| crystal | symmetry | method | remark | enthalpy of mixing ΔH_mix from the Amm2 end members AuMg3Zn2 and CuMg3Zn2 [meV per atom] |
|---|---|---|---|---|
| orthorhombic Zn4Mg6AuCu | Imm2 | SOGGA | doubtful: the cell and its end members may not have kept one structure | 3.890 |